Relaxed structures from a DFT study of Mg on Al's site at the Al core of the 30° Shockley partial in AlAs (F-43m)

They can include metastable forms and reference structures, such as a clean host or a free molecule. Learned potentials proposed many of the starting structures, and made any amorphous part.

The defect in the dipole's cell (Al287As288Mg, charge -1), relaxed in r2SCAN:
576
Lattice="21.4726 -19.6914 0.9582 20.3661 19.6914 -0.876 0 0 16.0645" pbc="T T T"
As 12.514 9.425 -0.385
Al 14.852 10.244 -0.257
Al 28.768 10.235 -0.31
As 17.219 6.14 -0.209
As 24.187 6.129 -0.176
Al 26.5 6.943 -0.23
Al 19.543 6.953 -0.175
As 19.514 9.409 -0.187
As 26.465 9.401 -0.232
Al 21.834 10.224 -0.181
As 14.873 12.699 -0.232
Al 17.201 13.519 -0.152
Al 24.147 13.498 -0.174
Al 24.261 3.671 -0.121
As 21.834 12.682 -0.144
As 17.27 15.976 -0.059
As 24.174 15.958 -0.096
Al 15.238 0.419 0.035
Al 19.597 16.802 -0.038
As 12.993 -0.458 0.125
Al 26.9 -2.868 0.211
As 31.574 -3.635 0.298
Al 13.014 -2.922 0.281
Al 31.634 -6.074 0.443
Al 10.743 -6.307 0.468
As 10.778 -3.895 0.472
As 8.401 -7.013 0.596
Al 6.102 -2.899 0.714
Mg 34 -2.819 0.827
As 6.152 -0.425 0.854
Al 3.91 0.444 0.962
As 41.278 -0.424 1.072
Al 38.969 0.399 1.141
As 4.237 2.888 1.21
As 34.241 -0.29 1.294
Al 6.595 3.691 1.273
As 6.655 6.151 1.371
Al 34.548 3.746 1.489
As 34.585 6.202 1.521
Al 9.002 6.945 1.55
Al 11.35 10.292 1.596
As 11.441 2.823 1.662
As 32.227 3.06 1.651
As 13.708 6.143 1.703
Al 29.956 7.008 1.664
As 29.937 9.456 1.68
As 9.598 -0.611 1.758
Al 13.764 3.686 1.78
Al 27.73 3.677 1.827
As 20.709 6.132 1.84
As 27.664 6.141 1.771
Al 23.027 6.946 1.831
Al 16.041 6.958 1.785
As 16.024 9.413 1.762
As 22.994 9.404 1.822
Al 18.35 10.233 1.819
Al 25.308 10.217 1.784
As 25.3 12.674 1.817
As 30.105 -0.424 1.913
As 18.459 2.86 1.887
As 25.423 2.855 1.89
Al 20.779 3.675 1.899
As 18.365 12.691 1.856
Al 20.685 13.511 1.875
Al 23.059 16.804 1.939
As 23.256 -0.423 2.032
Al 18.609 0.408 2.049
Al 25.567 0.397 1.997
As 20.744 15.971 1.962
As 16.304 -0.414 2.098
Al 11.787 0.409 2.053
As 18.757 -16.82 2.218
Al 21.068 -15.99 2.176
Al 21.137 -6.149 2.247
As 21.075 -3.692 2.176
Al 16.436 -2.871 2.208
Al 23.394 -2.877 2.176
As 21.142 -13.528 2.251
Al 16.525 -12.688 2.315
Al 23.463 -12.709 2.256
As 16.53 -10.231 2.336
As 23.488 -10.248 2.281
Al 18.843 -9.42 2.287
Al 25.815 -9.431 2.321
As 18.82 -6.963 2.268
As 25.806 -6.972 2.29
As 14.138 -3.705 2.308
As 28.075 -3.687 2.266
Al 30.408 -2.846 2.256
Al 32.239 0.702 2.298
Al 14.179 -6.165 2.352
Al 28.137 -6.145 2.353
Al 9.564 -3.013 2.398
As 30.499 -10.272 2.46
Al 11.893 -9.451 2.469
As 11.879 -7.001 2.499
As 32.847 -6.924 2.487
Al 7.239 -6.205 2.616
Al 35.203 -6.131 2.741
As 7.256 -3.753 2.671
Al 7.501 0.419 2.739
As 35.305 -3.707 2.877
Al 37.604 -2.899 2.946
As 2.844 -0.422 2.979
Al 0.549 0.417 3.039
As 37.824 -0.432 3.136
Al 35.527 0.413 3.234
As 7.82 2.829 3.266
As 35.677 2.892 3.472
Al 33.432 6.998 3.548
Al 10.188 3.599 3.603
As 10.183 6.081 3.587
As 12.514 9.423 3.629
Al 31.141 3.835 3.692
As 31.099 6.27 3.675
Al 12.512 6.95 3.687
Al 28.779 10.246 3.703
As 14.944 2.858 3.828
As 28.889 2.859 3.827
As 17.214 6.131 3.808
As 24.194 6.133 3.837
Al 19.54 6.949 3.842
Al 26.505 6.955 3.783
As 19.518 9.407 3.827
As 26.472 9.414 3.782
Al 14.855 10.229 3.765
Al 21.838 10.226 3.835
As 14.879 12.682 3.794
Al 24.164 13.509 3.841
Al 29.008 0.377 3.95
As 21.95 2.856 3.915
Al 17.278 3.675 3.877
Al 24.26 3.674 3.89
As 21.849 12.688 3.87
Al 17.205 13.512 3.871
As 24.222 15.975 3.917
As 19.795 -0.42 4.049
As 26.695 -0.42 4.039
Al 22.096 0.401 4.029
As 17.293 15.969 3.984
Al 19.607 16.802 3.994
Al 15.083 0.411 4.073
As 22.223 -16.811 4.177
Al 17.608 -15.983 4.243
Al 24.551 -15.981 4.183
As 17.605 -3.695 4.212
As 24.565 -3.696 4.209
Al 19.912 -2.875 4.176
Al 26.889 -2.869 4.239
As 12.746 -0.426 4.189
As 17.673 -13.518 4.308
As 24.628 -13.521 4.267
Al 19.985 -12.702 4.267
Al 26.961 -12.703 4.327
As 20.002 -10.24 4.293
As 26.998 -10.239 4.341
Al 22.322 -9.425 4.286
As 15.352 -6.972 4.344
As 22.304 -6.966 4.264
Al 17.66 -6.152 4.278
Al 24.629 -6.153 4.284
As 31.722 -3.577 4.347
Al 12.956 -2.88 4.301
As 13.068 -10.249 4.447
Al 15.374 -9.427 4.356
Al 29.335 -9.414 4.442
As 29.35 -6.94 4.385
Al 10.688 -6.146 4.491
Al 31.686 -6.061 4.463
As 10.645 -3.655 4.503
As 8.394 -6.991 4.611
Al 6.175 -2.897 4.725
Al 34.123 -2.856 4.824
As 6.439 -0.43 4.819
Al 4.096 0.415 4.948
Al 32.288 0.677 4.888
As 41.222 -0.423 5.106
Al 38.921 0.411 5.174
As 4.268 2.873 5.216
As 34.425 -0.436 5.269
Al 6.614 3.682 5.271
As 6.665 6.145 5.375
Al 34.571 3.768 5.496
As 34.591 6.216 5.543
Al 9.006 6.945 5.558
Al 11.352 10.279 5.613
As 11.396 2.792 5.703
As 32.283 3.009 5.667
As 13.696 6.123 5.722
Al 29.947 7.022 5.697
As 29.933 9.467 5.703
Al 13.74 3.659 5.805
Al 27.718 3.683 5.818
As 27.658 6.147 5.786
Al 16.035 6.941 5.803
Al 23.029 6.944 5.845
As 16.026 9.397 5.78
As 22.994 9.401 5.838
Al 18.353 10.222 5.835
Al 25.308 10.212 5.801
As 25.296 12.668 5.837
As 18.465 2.858 5.9
As 25.413 2.858 5.904
Al 20.783 3.674 5.913
As 20.712 6.13 5.854
As 18.374 12.681 5.871
Al 20.694 13.507 5.888
Al 23.074 16.809 5.944
As 30.28 -0.361 5.955
Al 18.623 0.406 6.032
Al 25.534 0.4 6.026
As 20.763 15.968 5.977
As 16.324 -0.421 6.05
As 23.232 -0.425 6.06
As 18.75 -16.814 6.237
Al 21.064 -15.986 6.195
As 21.071 -3.693 6.199
Al 16.436 -2.876 6.206
Al 23.388 -2.878 6.197
As 21.141 -13.523 6.268
Al 16.532 -12.684 6.331
Al 23.462 -12.698 6.273
As 23.493 -10.237 6.297
Al 18.845 -9.419 6.307
Al 25.823 -9.42 6.338
As 18.819 -6.962 6.29
As 25.822 -6.958 6.305
Al 21.136 -6.15 6.267
As 14.138 -3.712 6.285
As 28.127 -3.664 6.269
Al 30.466 -2.795 6.288
Al 11.656 0.394 6.271
As 16.532 -10.228 6.359
As 11.881 -7.006 6.446
Al 14.183 -6.17 6.352
Al 28.156 -6.127 6.368
As 30.5 -10.271 6.473
Al 11.892 -9.454 6.454
As 32.842 -6.936 6.514
Al 7.236 -6.216 6.644
Al 9.537 -3.009 6.635
Al 35.189 -6.151 6.747
As 7.234 -3.769 6.725
As 35.233 -3.692 6.871
Al 37.585 -2.88 6.945
As 2.877 -0.414 6.926
Al 0.575 0.419 7.011
Al 7.368 0.444 6.962
As 37.769 -0.418 7.184
As 9.541 -0.602 7.258
Al 35.461 0.43 7.313
As 7.781 2.864 7.303
As 35.665 2.893 7.487
Al 10.166 3.617 7.633
As 10.175 6.093 7.605
Al 33.423 7.008 7.566
As 12.516 9.422 7.647
Al 31.125 3.761 7.677
As 31.109 6.215 7.678
Al 12.51 6.95 7.704
Al 28.767 10.238 7.725
As 14.966 2.859 7.84
As 28.856 2.882 7.831
As 17.222 6.133 7.822
Al 26.499 6.944 7.803
As 19.519 9.404 7.845
As 26.464 9.402 7.801
Al 14.856 10.23 7.773
As 14.883 12.69 7.797
Al 29.034 0.429 7.909
As 21.945 2.854 7.935
Al 17.289 3.682 7.889
Al 24.259 3.672 7.91
As 24.186 6.13 7.856
Al 19.546 6.948 7.857
Al 21.838 10.221 7.851
As 21.841 12.679 7.889
Al 17.214 13.509 7.879
Al 24.152 13.498 7.859
As 24.182 15.957 7.938
As 26.728 -0.412 8.025
As 17.284 15.969 7.976
Al 19.613 16.804 7.997
As 19.756 -0.417 8.073
Al 15.238 0.417 8.067
Al 22.067 0.398 8.053
As 22.232 -16.811 8.186
Al 24.56 -15.983 8.187
As 17.584 -3.69 8.229
As 24.583 -3.69 8.217
Al 19.894 -2.872 8.191
Al 26.913 -2.863 8.241
As 12.993 -0.459 8.157
Al 17.607 -15.991 8.264
As 17.67 -13.525 8.326
As 24.631 -13.523 8.274
Al 19.983 -12.705 8.285
Al 26.966 -12.713 8.337
As 20.004 -10.243 8.309
Al 22.324 -9.425 8.303
As 22.31 -6.966 8.279
Al 17.648 -6.149 8.295
Al 24.636 -6.148 8.298
Al 13.014 -2.922 8.313
As 26.998 -10.247 8.356
Al 15.361 -9.424 8.374
As 15.335 -6.965 8.364
As 29.344 -6.947 8.404
As 31.693 -3.593 8.384
As 13.045 -10.227 8.465
Al 29.334 -9.421 8.459
Al 10.742 -6.307 8.5
Al 31.678 -6.076 8.492
As 10.778 -3.894 8.505
As 8.4 -7.011 8.63
Al 6.109 -2.898 8.747
Al 34.052 -2.821 8.859
As 6.154 -0.425 8.886
Al 3.913 0.445 8.996
As 41.281 -0.423 9.105
Al 38.974 0.405 9.174
As 4.239 2.889 9.242
As 34.217 -0.377 9.276
Al 6.597 3.691 9.305
As 6.655 6.151 9.403
Al 34.545 3.743 9.521
As 34.582 6.197 9.553
Al 9.001 6.943 9.582
Al 11.351 10.272 9.633
As 11.44 2.822 9.694
As 32.237 3.017 9.678
As 13.708 6.139 9.735
Al 29.953 7.006 9.698
As 29.936 9.455 9.715
As 9.599 -0.612 9.79
Al 13.764 3.682 9.812
As 27.661 6.141 9.805
Al 16.044 6.948 9.815
As 16.03 9.402 9.787
Al 18.355 10.226 9.849
Al 25.308 10.217 9.817
As 30.08 -0.433 9.948
As 18.459 2.858 9.921
As 25.419 2.857 9.922
Al 20.778 3.674 9.932
Al 27.726 3.678 9.86
As 20.709 6.13 9.874
Al 23.027 6.945 9.865
As 22.994 9.403 9.856
As 18.372 12.685 9.887
As 25.301 12.674 9.851
Al 20.692 13.507 9.906
Al 25.56 0.399 10.027
As 20.754 15.967 9.993
Al 23.066 16.803 9.971
As 16.303 -0.415 10.131
As 23.251 -0.423 10.062
Al 11.788 0.408 10.085
Al 18.608 0.407 10.082
Al 21.072 -15.99 10.208
As 21.07 -3.694 10.204
Al 16.435 -2.871 10.24
Al 23.388 -2.878 10.201
As 18.76 -16.82 10.251
As 21.142 -13.528 10.283
Al 16.524 -12.694 10.347
Al 23.464 -12.708 10.288
As 23.49 -10.247 10.313
Al 18.841 -9.424 10.319
As 18.818 -6.966 10.299
As 25.81 -6.97 10.321
Al 21.135 -6.151 10.277
As 14.137 -3.705 10.341
As 28.095 -3.689 10.289
Al 30.428 -2.837 10.33
Al 32.214 0.661 10.347
As 16.528 -10.236 10.368
Al 25.818 -9.43 10.353
Al 14.178 -6.165 10.385
Al 28.141 -6.145 10.389
Al 9.566 -3.013 10.432
As 30.497 -10.273 10.494
Al 11.891 -9.449 10.503
As 11.877 -7 10.533
As 32.842 -6.944 10.534
Al 7.24 -6.204 10.649
As 7.258 -3.753 10.706
Al 35.191 -6.159 10.754
As 35.241 -3.7 10.834
Al 7.503 0.418 10.773
Al 37.595 -2.893 10.95
As 2.844 -0.423 11.011
Al 0.548 0.417 11.074
As 37.817 -0.435 11.161
Al 35.509 0.361 11.278
As 7.819 2.828 11.298
As 35.663 2.851 11.49
Al 10.188 3.596 11.635
As 10.182 6.077 11.618
Al 33.429 6.995 11.58
Al 31.145 3.814 11.72
As 31.1 6.252 11.701
Al 12.512 6.944 11.72
As 12.514 9.414 11.665
Al 28.777 10.247 11.736
As 17.213 6.131 11.842
Al 26.503 6.955 11.816
As 26.471 9.414 11.815
Al 14.855 10.22 11.782
As 14.881 12.67 11.8
As 14.944 2.858 11.861
As 21.948 2.855 11.949
As 28.885 2.855 11.857
Al 17.278 3.675 11.911
Al 24.258 3.674 11.924
As 24.192 6.133 11.87
Al 19.54 6.948 11.875
As 19.517 9.407 11.862
Al 21.837 10.226 11.868
As 21.848 12.687 11.905
Al 17.204 13.51 11.895
Al 24.163 13.509 11.875
Al 28.991 0.373 11.993
As 17.28 15.968 11.991
As 24.222 15.974 11.951
Al 19.598 16.799 12.01
As 19.794 -0.421 12.082
As 26.681 -0.425 12.067
Al 15.083 0.411 12.106
Al 22.094 0.4 12.061
As 22.223 -16.812 12.21
Al 24.551 -15.983 12.216
As 17.604 -3.697 12.243
As 24.553 -3.701 12.229
Al 19.911 -2.876 12.207
As 12.746 -0.426 12.222
Al 17.597 -16.002 12.274
As 17.665 -13.533 12.34
As 24.626 -13.523 12.299
Al 19.978 -12.711 12.299
As 19.996 -10.248 12.324
Al 22.317 -9.431 12.317
As 22.298 -6.972 12.294
Al 17.659 -6.154 12.31
Al 24.623 -6.158 12.314
Al 12.956 -2.88 12.334
Al 26.873 -2.875 12.255
Al 26.959 -12.706 12.36
As 26.994 -10.242 12.374
Al 15.372 -9.43 12.388
As 15.351 -6.975 12.376
As 29.344 -6.947 12.421
As 31.703 -3.588 12.401
As 13.066 -10.252 12.478
Al 29.331 -9.42 12.478
Al 10.688 -6.146 12.525
Al 31.68 -6.073 12.512
As 10.645 -3.655 12.536
As 8.393 -6.99 12.645
Al 6.175 -2.897 12.759
Al 34.105 -2.874 12.866
As 6.438 -0.431 12.852
Al 32.284 0.646 12.938
Al 4.094 0.413 12.981
As 41.212 -0.426 13.134
Al 38.908 0.403 13.219
As 4.267 2.87 13.249
As 34.422 -0.455 13.326
Al 6.613 3.679 13.304
As 6.662 6.141 13.407
Al 34.566 3.754 13.52
As 34.588 6.205 13.569
Al 9.004 6.94 13.59
Al 11.347 10.277 13.646
As 11.396 2.792 13.736
As 32.279 2.987 13.699
Al 29.948 7.018 13.723
As 29.934 9.463 13.732
Al 13.74 3.659 13.839
As 13.695 6.123 13.757
As 27.658 6.144 13.817
Al 16.032 6.947 13.835
As 16.019 9.406 13.81
Al 25.306 10.212 13.834
As 18.464 2.86 13.934
As 25.412 2.855 13.936
Al 20.783 3.675 13.947
Al 27.717 3.68 13.85
As 20.71 6.131 13.888
Al 23.028 6.944 13.879
As 22.992 9.401 13.872
Al 18.347 10.228 13.866
As 18.365 12.686 13.902
As 25.294 12.668 13.872
Al 20.686 13.509 13.919
As 30.261 -0.384 13.983
As 20.749 15.969 14.002
Al 23.064 16.808 13.974
As 16.325 -0.421 14.084
As 23.23 -0.427 14.093
Al 18.623 0.407 14.066
Al 25.531 0.396 14.062
Al 21.059 -15.99 14.226
As 21.069 -3.695 14.23
Al 16.437 -2.877 14.239
Al 23.387 -2.881 14.226
As 18.745 -16.821 14.268
As 21.135 -13.528 14.3
Al 23.456 -12.704 14.305
As 23.485 -10.244 14.328
Al 18.842 -9.423 14.339
As 18.817 -6.965 14.322
As 25.807 -6.968 14.335
Al 21.134 -6.152 14.298
As 14.139 -3.713 14.318
As 28.072 -3.679 14.281
Al 30.4 -2.831 14.331
Al 11.655 0.394 14.304
Al 16.529 -12.69 14.363
As 16.529 -10.232 14.39
Al 25.814 -9.428 14.37
Al 14.183 -6.171 14.384
Al 28.138 -6.14 14.402
As 30.496 -10.279 14.507
Al 11.892 -9.455 14.485
As 11.881 -7.007 14.478
As 32.841 -6.946 14.551
Al 7.234 -6.217 14.677
Al 9.536 -3.009 14.669
Al 35.199 -6.16 14.752
As 7.233 -3.77 14.759
As 35.258 -3.745 14.827
Al 37.559 -2.901 14.957
As 2.872 -0.416 14.956
Al 0.568 0.415 15.042
Al 7.367 0.443 14.994
As 37.755 -0.43 15.22
As 9.54 -0.603 15.29
As 7.781 2.863 15.336
Al 35.452 0.446 15.386
As 35.67 2.911 15.51
As 10.174 6.093 15.638
Al 33.426 7.004 15.596
Al 10.166 3.617 15.666
Al 31.121 3.765 15.705
As 31.109 6.219 15.703
Al 12.509 6.954 15.737
Al 29.039 0.424 15.947
As 14.966 2.86 15.873
As 28.856 2.879 15.862
Al 17.288 3.687 15.922
As 21.947 2.853 15.968
As 19.758 -0.418 16.107
As 26.729 -0.415 16.058
Al 22.069 0.397 16.087
As 22.227 -16.815 16.217
Al 24.555 -15.988 16.219
Al 19.898 -2.873 16.225
Al 17.608 -15.983 16.296
As 24.625 -13.529 16.306
Al 19.984 -12.703 16.318
As 20.003 -10.242 16.342
Al 22.322 -9.426 16.336
As 22.306 -6.967 16.311
Al 24.631 -6.151 16.331
Al 17.649 -6.149 16.328
As 17.587 -3.69 16.262
As 24.573 -3.693 16.251
As 17.672 -13.519 16.359
Al 26.959 -12.723 16.369
As 26.985 -10.26 16.387
Al 15.362 -9.424 16.405
As 15.336 -6.965 16.396
As 29.318 -6.977 16.433
As 13.047 -10.229 16.495
Al 29.318 -9.439 16.491
